Computed values

reaction Ru(CH3)Cp(CO)2* → Ru(CH3)(CO)2* + (Cp)* on Ru(0001) precovered with 10.1 H per nm², 1.59 nm² cell by RPBE//rev-vdW-DF2 (remark: the search may have missed a lower arrangement of the layer; DFT didn't follow the whole path; the clean surface's value is doubtful; it binds differently on the clean surface) => ΔE_a,app (covered − clean), with gas-phase reference states 0.59 eV
*RhCl3 → *RhCl2 + *Cl on Rh(111) predosed with silicon to 9.9 atoms nm⁻², 1.01 nm² cell by rev-vdW-DF2 (remark: this method missed its lab check on clean surfaces' barriers; the clean surface's value is doubtful) => ΔE_a,app (covered − clean), with gas-phase reference states -1.76 eV
the reaction (CH3)2NNH2* → N(CH3)2* + NH2* on Ir(111) precovered with 7.8 Cl per nm², 1.03 nm² cell by RPBE//rev-vdW-DF2 (remark: the barrier may be too high, as the path starts above the reactants' lowest state; the saddle has no imaginary mode on a rigid slab; the layer rearranges into a higher form than its reference, and a lower one may exist; the search may have missed a lower arrangement of the layer) => ΔE_a,app (covered − clean), with gas-phase reference states 2.50 eV
reaction Al(CH3)3* → Al(CH3)2* + CH3* on Al/Ni-terminated NiAl(110) precovered with 2.4 dmap per nm², 1.64 nm² cell, dmap: 1-dimethylamino-2-propoxide by r²SCAN+rVV10//rev-vdW-DF2 (remark: the same calculation in rev-vdW-DF2 missed its lab check on clean surfaces' barriers; the layer has a lower arrangement that the search missed; the saddle has no imaginary mode on a rigid slab; it binds differently on the clean surface; the clean surface's cell may differ in width) => ΔE_a,app (covered − clean), with gas-phase reference states 0.67 eV
dissociation of adsorbed MoF6 into MoF5* and F* on Si-terminated MoSi2(112) (tetragonal phase) bearing 6.5 CH3 per nm², 1.24 nm² cell by r²SCAN+rVV10//rev-vdW-DF2 (remark: the same calculation in rev-vdW-DF2 missed its lab check on clean surfaces' barriers; the layer has a lower arrangement that the search missed; the saddle has no imaginary mode on a rigid slab; the surface itself rearranges; the layer rearranges into a higher form than its reference, and a lower one may exist; may include a further rebuilding of the surface; the saddle is mainly another motion than the bond's breaking; the clean surface's value is doubtful) => ΔE_a,app (covered − clean), with gas-phase reference states 1.81 eV
reaction SiH4* + F* → SiH3* + HF* on Si-terminated IrSi(011) (axes b < a < c) precovered with 5.1 F per nm², 1.57 nm² cell by rev-vdW-DF2 (remark: this method missed its lab check on clean surfaces' barriers; the barrier may be too high, as the path starts above the reactants' lowest state; DFT didn't follow the whole path; the clean surface's value is doubtful) => ΔE_a,app (covered − clean), with gas-phase reference states 0.43 eV
reaction Al(C2H5)3* → Al(C2H5)2* + C2H5* on Al-terminated RuAl(100) precovered with 2.5 Me-amd per nm², 1.61 nm² cell, Me-amd: N,N'-dimethylacetamidinate by optB88-vdW//rev-vdW-DF2 (remark: the same calculation in rev-vdW-DF2 missed its lab check on clean surfaces' barriers; the layer rearranges into a higher form than its reference, and a lower one may exist; the clean surface's cell may differ in width) => ΔE_a,app (covered − clean), with gas-phase reference states 0.68 eV
reaction ScCp3* + H* → ScCp2* + CpH* on Al/Sc-terminated Al3Sc(111) precovered with 6.9 H per nm², 2.03 nm² cell by RPBE//rev-vdW-DF2 (remark: the surface itself rearranges; the search may have missed a lower arrangement of the layer; a lower path, on which other bonds change too, may exist; only an estimate, as no saddle converged; the clean surface's cell may differ in width; the clean surface's value is doubtful) => ΔE_a,app (covered − clean), with gas-phase reference states 0.34 eV
decomposition of surface-bound (CH3)3CNH2 to surface-bound (CH3)3CNH and H on Mo(110) with 10.7 coadsorbed CO per nm², 1.12 nm² cell by rev-vdW-DF2 (remark: this method missed its lab check on clean surfaces' barriers; it binds differently on the clean surface) => ΔE_a,app (covered − clean), with gas-phase reference states 1.54 eV
reaction TaBr5* → TaBr4* + Br* on Si-terminated TaSi2(10-12) precovered with 6.5 Br per nm², 1.53 nm² cell by r²SCAN+rVV10//rev-vdW-DF2 (remark: the same calculation in rev-vdW-DF2 missed its lab check on clean surfaces' barriers; the clean surface was searched harder than the layer; only an estimate, as no saddle converged; it binds differently on the clean surface) => ΔE_a,app (covered − clean), with gas-phase reference states 3.01 eV
dissociation of adsorbed Ni(CH2CHCH2)2 into adsorbed Ni(CH2CHCH2) and CH2CHCH2 on the Ni/Si-terminated NiSi(111) surface bearing 5.2 CH3 per nm², 1.16 nm² cell by optB88-vdW//rev-vdW-DF2 (remark: the same calculation in rev-vdW-DF2 missed its lab check on clean surfaces' barriers; the saddle has no imaginary mode on a rigid slab; the surface itself rearranges; the layer rearranges into a higher form than its reference, and a lower one may exist; getting through the layer probably has a higher barrier; the saddle is mainly another motion than the bond's breaking; it binds differently on the clean surface) => ΔE_a,app (covered − clean), with gas-phase reference states 2.58 eV
decomposition of adsorbed SiH3Cl to adsorbed SiH2Cl and adsorbed H on silicon-terminated Mo3Si(110) with 8.9 preadsorbed silicon atoms per square nanometer, 1.35 nm² cell by r²SCAN+rVV10//rev-vdW-DF2 (remark: the same calculation in rev-vdW-DF2 missed its lab check on clean surfaces' barriers; it binds differently on the clean surface) => ΔE_a,app (covered − clean), with gas-phase reference states 1.48 eV
Cl elimination from adsorbed Si2Cl6 to adsorbed SiCl2SiCl3 on Si-terminated PtSi(011) (lattice axes b < a < c) carrying 15.8 preadsorbed Si/nm², 1.58 nm² cell by RPBE//rev-vdW-DF2 (remark: the search may have missed a lower arrangement of the layer; DFT didn't follow the whole path; it binds differently on the clean surface) => ΔE_a,app (covered − clean), with gas-phase reference states 0.09 eV
reaction Co(tmeda)* → Co(CH3N(CH2)CH2CH2N(CH3)CH3)* + H* on Al/Co-terminated CoAl(110) precovered with 5.5 AlCl per nm², 0.91 nm² cell, tmeda: tetramethylethylenediamine by optB88-vdW//rev-vdW-DF2 (remark: the same calculation in rev-vdW-DF2 missed its lab check on clean surfaces' barriers; it binds differently on the clean surface) => ΔE_a,app (covered − clean), with gas-phase reference states 0.58 eV
the reaction Ti(C6H6)2* → Ti(cyclo[CCHCHCHCHCH])(C6H6)* + H* on Si-terminated C54-TiSi2(111) precovered with 13.2 H per nm², 1.82 nm² cell by RPBE//rev-vdW-DF2 (remark: the layer has a lower arrangement that the search missed; the surface itself rearranges; counts from the reactant's rearranged layer; the search may have missed a lower arrangement of the layer; may include a further rebuilding of the surface; it binds differently on the clean surface) => ΔE_a,app (covered − clean), with gas-phase reference states 0.61 eV
cleavage of SiH2I2* into SiH2I* and I* on CoSi(100) with Co/Si termination and 1.9 preadsorbed EtCp per nm², 1.56 nm² cell by optB88-vdW//rev-vdW-DF2 (remark: the same calculation in rev-vdW-DF2 missed its lab check on clean surfaces' barriers; the barrier may be too low, as DFT didn't follow the whole path; the clean surface's cell may differ in width) => ΔE_a,app (covered − clean), with gas-phase reference states 0.62 eV